{"formula": "MnFe2PtNi2", "sg": "P2/m, No. 10", "xc": "PET-OMat-S (machine-learned potential)", "shear modulus (Hill average) [GPa]": 71.82, "Young's modulus (Hill average) [GPa]": 192.2, "Poisson's ratio (Hill average)": 0.338, "longitudinal speed of sound in a polycrystal [km/s]": 5.277, "transverse speed of sound in a polycrystal [km/s]": 2.608, "elastic Debye temperature [K]": 375.0}
{"formula": "strontium hafnium sulfide", "sg": "I4/mcm, No. 140", "xc": "MS0", "electron effective mass [electron masses]": 0.38}
{"formula": "KPrS2", "sg": "R-3m, No. 166", "case": "-1.6% biaxial strain in the (0001) plane", "xc": "vdW-DF2", "magnetic moment [μB per atom]": 0.50}
{"formula": "C18H8N4O2", "sg": "C2/m, No. 12", "xc": "AK13", "remark": "doubtful", "hole mass (harmonic mean over directions) [m_e]": 3.293}
{"formula": "MgZrTe2", "sg": "P6_3/mmc, No. 194", "xc": "PBEsol", "lowest optical phonon at the zone centre (negative if imaginary) [cm⁻¹]": 54.00}
{"formula": "La2Zr2Se7", "sg": "Fd-3m", "xc": "PBEsol", "electron effective mass [electron masses]": 0.27}
{"formula": "AuInS2", "sg": "P42/m", "case": "+1% biaxial strain in the (001) plane, other dimensions held", "xc": "r²SCANh", "computed band gap [eV]": 3.68}
{"formula": "In5GaAlN7", "sg": "R3m, No. 160", "case": "-1% uniaxial strain along [0001]", "xc": "MS0", "computed band gap [eV]": 0.84}